amorphous In-Ga oxide (In:Ga = 1:2), O atom (bonded to 2 In and 1 Ga; 2.74 Å from the defect) at interstitial H (charge -1; as a hydroxyl; nearest metals In at 2.5 Å, In at 2.5 Å, Ga at 2.5 Å, Ga at 2.6 Å and In at 2.6 Å) / HSE06 on r2SCAN geometries (remark: such values missed their lab check; a learned potential made the glass; metals trap two of the electrons, and in HSE06 such forms are almost never as stable as charge +1) / oxygen-17 quadrupolar coupling C_Q: 5.89 MHz
non-crystalline In–Ga–Zn oxide with [In]:[Ga]:[Zn] = 1:3:2, O atom (bonded to 3 Ga; 3.00 Å from the defect) at an O vacancy holding one H (charge +1; as H on metal; the missing O was bonded to 2 Ga and 1 Zn; nearest metals Ga at 1.8 Å, Ga at 1.9 Å, Zn at 2.2 Å, Ga at 2.9 Å and Zn at 3.4 Å) / r2SCAN (remark: such values missed their lab check; a learned potential made the glass) / oxygen-17 quadrupolar coupling C_Q: 5.90 MHz / quadrupole asymmetry parameter η: 0.38
amorphous In-Ga-Zn oxide (In:Ga:Zn = 1:2:1), O atom (bonded to 1 In and 2 Ga; 3.66 Å from the defect) at an O vacancy holding one H (charge -1; as H on metal; the missing O was bonded to 1 In, 1 Ga and 1 Zn; nearest metals Zn at 1.7 Å, Ga at 1.9 Å, In at 2.6 Å, Ga at 3.0 Å and Ga at 3.4 Å) / r2SCAN (remark: such values missed their lab check; a learned potential made the glass; it may ionize in a larger cell; metals trap two of the electrons, and in HSE06 such forms are almost never as stable as charge +1) / oxygen-17 quadrupolar coupling C_Q: -3.57 MHz / quadrupole asymmetry parameter η: 0.80
non-crystalline In–Ga–Zn oxide with [In]:[Ga]:[Zn] = 1:1:4, O atom (bonded to 1 Ga and 3 Zn; 2.78 Å from the defect) at interstitial H (charge -1; as a hydroxyl; nearest metals Zn at 2.5 Å, Zn at 2.7 Å, Zn at 2.8 Å, Zn at 2.8 Å and Ga at 3.0 Å) / LAK on r2SCAN geometries (remark: such values missed their lab check; a learned potential made the glass; metals trap two of the electrons, and in HSE06 such forms are almost never as stable as charge +1) / oxygen-17 quadrupolar coupling C_Q: 3.24 MHz
non-crystalline In–Ga–Zn oxide with [In]:[Ga]:[Zn] = 2:1:3, O atom (bonded to 2 In, 1 Ga and 1 Zn at 1.85 to 2.50 Å), no defects, quench #4 / HSE06 on r2SCAN geometries (remark: such values missed their lab check; a learned potential made the glass; the sign means little, as η is near 1) / oxygen-17 quadrupolar coupling C_Q: 4.13 MHz
non-crystalline In–Ga–Zn oxide with [In]:[Ga]:[Zn] = 2:3:1, O atom (bonded to 1 In and 2 Ga at 1.81 to 2.20 Å), no defects, quench #4 / r2SCAN (remark: such values missed their lab check; a learned potential made the glass) / oxygen-17 quadrupolar coupling C_Q: 5.48 MHz / quadrupole asymmetry parameter η: 0.34
a-In-Zn-O (cation ratio In:Zn = 1:5), O atom (bonded to 1 In and 3 Zn; 3.94 Å from the defect) at an O vacancy (charge +2; the missing O was bonded to 2 In and 2 Zn; nearest metals Zn at 2.3 Å, Zn at 2.4 Å, In at 2.4 Å, In at 2.7 Å and Zn at 2.9 Å) / HSE06 on r2SCAN geometries (remark: such values missed their lab check; a learned potential made the glass) / oxygen-17 quadrupolar coupling C_Q: -3.55 MHz
a-Ga-Zn-O (cation ratio Ga:Zn = 1:5), O atom (bonded to 1 Ga and 3 Zn; 3.36 Å from the defect) at an O vacancy holding one H (charge +1; as H on metal; the missing O was bonded to 1 Ga and 2 Zn; nearest metals Zn at 1.7 Å, Zn at 1.9 Å, Ga at 2.4 Å, Zn at 2.8 Å and Zn at 2.8 Å) / HSE06 on r2SCAN geometries (remark: such values missed their lab check; a learned potential made the glass) / oxygen-17 quadrupolar coupling C_Q: 1.96 MHz
non-crystalline In–Ga–Zn oxide with [In]:[Ga]:[Zn] = 3:1:2, O atom (bonded to 1 In, 1 Ga and 2 Zn; 3.05 Å from the defect) at an O vacancy holding one H (charge +1; as H on metal; the missing O was bonded to 1 In and 2 Zn; nearest metals Zn at 1.9 Å, Zn at 2.0 Å, In at 2.1 Å, In at 3.3 Å and Ga at 3.4 Å) / HSE06 on r2SCAN geometries (remark: such values missed their lab check; a learned potential made the glass; the sign means little, as η is near 1) / oxygen-17 quadrupolar coupling C_Q: 2.04 MHz
a-Ga-Zn-O (cation ratio Ga:Zn = 1:1), O atom (bonded to 2 Ga and 1 Zn; 3.32 Å from the defect) at an O vacancy holding two H (charge 0; as two H on metals; the missing O was bonded to 1 Ga and 2 Zn; nearest metals Ga at 1.8 Å, Zn at 2.0 Å, Zn at 2.1 Å, Zn at 2.8 Å and Zn at 3.7 Å) / HSE06 on r2SCAN geometries (remark: such values missed their lab check; a learned potential made the glass) / oxygen-17 quadrupolar coupling C_Q: -4.62 MHz
a-In-Ga-O (cation ratio In:Ga = 1:5), O atom (bonded to 3 In and 1 Ga; 3.13 Å from the defect) at an O vacancy holding two H (charge +2; as one H on metal and a hydroxyl; the missing O was bonded to 1 In and 2 Ga; nearest metals Ga at 1.8 Å, Ga at 1.9 Å, In at 2.3 Å, Ga at 3.1 Å and Ga at 3.3 Å) / LAK on r2SCAN geometries (remark: such values missed their lab check; a learned potential made the glass) / oxygen-17 quadrupolar coupling C_Q: 2.39 MHz
a-In-Zn-O (cation ratio In:Zn = 2:1), O atom (bonded to 2 In and 1 Zn; 3.25 Å from the defect) at an O vacancy holding one H (charge +1; as H on metal; the missing O was bonded to 1 In and 2 Zn; nearest metals Zn at 1.9 Å, In at 1.9 Å, Zn at 2.4 Å, In at 3.4 Å and In at 3.5 Å) / LAK on r2SCAN geometries (remark: such values missed their lab check; a learned potential made the glass) / oxygen-17 quadrupolar coupling C_Q: 4.13 MHz
non-crystalline In–Ga–Zn oxide with [In]:[Ga]:[Zn] = 10:1:1, O atom (bonded to 4 In; 3.02 Å from the defect) at interstitial H (charge -1; as H on metal; nearest metals In at 1.7 Å, Zn at 2.2 Å, Ga at 3.0 Å, In at 3.1 Å and In at 3.5 Å) / HSE06 on r2SCAN geometries (remark: such values missed their lab check; a learned potential made the glass; usually not the lowest form at this charge; includes a lasting rearrangement of the glass) / oxygen-17 quadrupolar coupling C_Q: -3.34 MHz
non-crystalline In–Ga–Zn oxide with [In]:[Ga]:[Zn] = 4:1:1, O atom (bonded to 2 In, 1 Ga and 1 Zn; 2.73 Å from the defect) at interstitial H (charge +1; as a hydroxyl; nearest metals Zn at 2.3 Å, Ga at 2.5 Å, In at 2.6 Å, In at 3.4 Å and In at 3.4 Å) / LAK on r2SCAN geometries (remark: such values missed their lab check; a learned potential made the glass; includes a lasting rearrangement of the glass) / oxygen-17 quadrupolar coupling C_Q: -1.09 MHz
non-crystalline In–Ga–Zn oxide with [In]:[Ga]:[Zn] = 3:2:1, O atom (bonded to 2 In, 1 Ga and 1 Zn; to 1 In, 1 Ga and 1 Zn without the defect; 2.61 Å from the defect) at interstitial H (charge +1; as a hydroxyl; nearest metals Zn at 2.4 Å, In at 2.5 Å, Zn at 2.5 Å, Ga at 2.6 Å and Zn at 2.7 Å) / LAK on r2SCAN geometries (remark: such values missed their lab check; a learned potential made the glass) / oxygen-17 quadrupolar coupling C_Q: -4.06 MHz
amorphous Ga-Zn oxide (Ga:Zn = 5:1), O atom (bonded to 2 Ga and 1 Zn; 3.19 Å from the defect) at interstitial H (charge -1; as H on metal; nearest metals Zn at 1.6 Å, Ga at 1.7 Å, Ga at 3.0 Å, Ga at 3.1 Å and Ga at 3.6 Å) / LAK on r2SCAN geometries (remark: such values missed their lab check; a learned potential made the glass; usually not the lowest form at this charge) / oxygen-17 quadrupolar coupling C_Q: 5.62 MHz